Computed values

formula  symmetry  functional  result
Bi₂MnPtO₈  Cmmm, #65  r2SCAN  ρλ along the worst axis 58.3 ×10⁻¹⁶ Ω m²
SrLa₃In₄  P4/mmm, #123  r2SCAN  ρλ along the worst axis 24.6 ×10⁻¹⁶ Ω m²
SrZn₂Ga₂  I4/mmm, #139  r2SCAN  ρλ along the worst axis 15.1 ×10⁻¹⁶ Ω m²
DyNiB₄  I4/mmm, #139  r2SCAN  ρλ along the worst axis 23.4 ×10⁻¹⁶ Ω m²
CaPtZn₂  Pnma, #62  r2SCAN  ρλ along the worst axis 26.1 ×10⁻¹⁶ Ω m²
Ba2RhPd3Bi4  P-4m2  r2SCAN+rVV10  ρλ along the worst axis 106 ×10⁻¹⁶ Ω m²
Ba₆MgAl₂  Immm, #71  r2SCAN  ρλ along the worst axis 85.5 ×10⁻¹⁶ Ω m²; degree of transport spin polarisation -14 %
MnTi₆S₁₂  C2/m, #12  r2SCAN  ρλ along the worst axis 146 ×10⁻¹⁶ Ω m²; degree of transport spin polarisation -35 %